Formula & Symmetry & Case & Theory & Remark & Result \\
\hline
Pd$_3$Bi & Pmma, #51 & neutral vacancy on the palladium sublattice (site 2 of 4), 32-atom supercell, Bi-rich conditions & DFT (PBEsol) & - & E$_{form}$ 0.17 eV \\
SrCoGe2O6 & C2/c & (001) surface, 10.5 Å film & DFT (PBEsol) & - & VBM depth below vacuum 4.07 eV \\
Y$_3$Rh$_2$AuIn$_3$ & P-62m, #189 & - & PET-MAD-S 1.6 (machine-learned potential) & - & C$_{44}$ 54.39 GPa; Voigt-Reuss-Hill Poisson ratio ν$_{VRH}$ 0.343 \\
CdI2-type NiO$_2$ & - & zinc on the nickel site, 11.1% Zn-doped & HSE06+D3(BJ) & - & calculated widest band gap in the vicinity of the Fermi level 1.012 eV; calculated energy gap between occupied and unoccupied states 0.995 eV; M$_{tot}$ per cell 2 μ_B; max. atomic spin moment m$_s$ 0.327 μ_B \\
NbSiSe & P4/nmm & neutral Nb vacancy, 48-atom cell, from the pure elements & HSE06+D3(BJ) & doubtful: it includes the strain energy of another functional's geometry & E$_{form}$ 3.05 eV \\
SrAuZn$_2$Sn & I4mm, #107 & neutral vacancy on the strontium sublattice, vs. pure elements, 25 atoms/cell & SevenNet-0 (machine-learned potential) & - & E$_{form}$ 2.47 eV \\
spinel Mg$_2$GeO$_4$ & - & copper on the germanium site, 25% Cu-doped & PBEsol+DMFT & - & long-time d-shell moment in the paramagnet (maximum over sites) 0.526 μ_B; largest instantaneous d-shell magnetic moment 1.043 μ_B \\
B19 VPt (001) & - & 9.5-Å-thick slab & rev-vdW-DF2 & doubtful: it includes the strain energy of another functional's geometry & surface formation energy 2.46 J/m2 \\
SrLaTeSe & R3m, #160 & neutral vacancy on the tellurium sublattice, 28-atom supercell & r2SCAN+D3(BJ)-ATM & - & average DOS within approximately ±0.4 eV of the Fermi level 0.512 states/eV per atom \\
Ti$_2$WAl & P4/mmm, #123 & - & DFT (PBEsol) & - & average DOS within approximately ±0.4 eV of the Fermi level 0.661 states/eV per atom \\
Fe$_2$Si$_3$ & P-3m1, #164 & neutral vacancy on the silicon sublattice (6-fold site), 30-atom supercell, Si-rich conditions & PET-OMat-S (machine-learned potential) & - & E$_{form}$ 2.05 eV \\
CdCoOS (101) & P4/nmm, #129 & 10.2-Å-thick slab & DFT-LDA & - & net magnetic moment μ 0.74 μB per atom \\